Calculated properties

the second transition state in the aqueous cleavage of the Si-O bond of Si(CH3)2(OH)-OSiH3 (a low-k organosilicate cluster model) by H2PO4⁻ (3 further explicit waters, etchant at 1 mol/L, associative path; at this point: H transfer) was studied in ωB97M-V/SMD//B3LYP-D4, where its Si-O Wiberg bond order (bond to the leaving group) equals 0.50, its intrinsic atomic orbital charge on the central Si equals 1.65 e and its intrinsic atomic orbital charge on the leaving O equals -1.02 e.